Simulation summary

| Crystal | Space group | Method | Absorptive part ε2 of the interband dielectric function averaged from 800 to 2500 nm |
|---|---|---|---|
| LaZrPd4Al2 | #187 | r2SCAN meta-GGA | 27 |
| ThSn2 | Cmcm | r2SCAN meta-GGA | 41 |
| ErNi2P2 | I4/mmm | r2SCAN meta-GGA | 26 |
| TaV3Ga2C2 | P3m1 | r2SCAN meta-GGA | 26 |